{"formula": "C11H14AuCl4NOS", "sg": "P-1, #2", "xc": "r2SCAN+rVV10", "electron effective mass at 30° from [111] [m_0]": 13, "electron effective mass at 5° from [1−10] [m_0]": 44}
{"formula": "C13H14N4O4", "sg": "P-1", "xc": "r2SCAN+rVV10", "electron effective mass at 10° from the normal to the ac plane [m_0]": 3.4, "electron mass 10° off the a-axis [m_0]": 18}
{"formula": "CsLiCeSe3", "sg": "P21/m, #11", "xc": "r2SCAN+rVV10", "effective mass of electrons along the crystallographic b axis [m_0]": 30}
{"formula": "C19H15N3O3", "sg": "P-1, #2", "xc": "r2SCAN+rVV10", "electron effective mass at 16° from [1−10] [m_0]": 4.0, "electron effective mass at 13° from [110] [m_0]": 6.3}
{"formula": "YTiO3", "sg": "Cc, #9", "xc": "r2SCAN+U", "effective mass of electrons along the crystallographic b axis [m_0]": 1.8, "m_e* along a [m_0]": 1.9}
{"formula": "Cs2GeI4", "sg": "I4/mmm, #139", "xc": "r2SCAN+rVV10", "electron effective mass in the ab plane [m_0]": 0.13, "effective electron mass in the c direction [m_0]": 18}
{"formula": "Ce3N4", "sg": "R-3m, #166", "xc": "r²SCAN", "electron effective mass in the ab plane [m_0]": 17, "effective electron mass in the c direction [m_0]": 50}
{"formula": "Mn2Sb3O6Cl", "sg": "P2/c", "xc": "r2SCAN+U+rVV10", "effective electron mass at 5° to the a* axis [m_0]": 0.40, "effective electron mass at 5° to the c direction [m_0]": 1.4, "effective mass of electrons along the crystallographic b axis [m_0]": 1.9}
{"formula": "Ca3ThPu2N6", "sg": "C2/m, #12", "xc": "r²SCAN", "electron effective mass at 16° from [101] [m_0]": 4.1, "effective mass of electrons along the crystallographic b axis [m_0]": 4.8, "electron effective mass at 26° from [10−1] [m_0]": 13}
{"formula": "PaMoO5", "sg": "C2/c", "xc": "r²SCAN", "effective mass of electrons along the crystallographic b axis [m_0]": 3.3, "m_e* along a [m_0]": 3.4, "effective mass of electrons along the ab-plane normal [m_0]": 14}
{"formula": "CsSrCl3", "sg": "P4/mbm", "xc": "r2SCAN+rVV10", "electron effective mass in the ab plane [m_0]": 0.41, "effective electron mass in the c direction [m_0]": 0.45}
{"formula": "KNaMg2Cl6", "sg": "C2/c, #15", "xc": "r2SCAN+rVV10", "effective electron mass at 3° to the c direction [m_0]": 0.43, "effective mass of electrons in the plane perpendicular to that direction [m_0]": 0.47}